* orthorhombic intermetallic Ru2AgCu3 (Amm2): HSE06 volume 13.5 Å³ per atom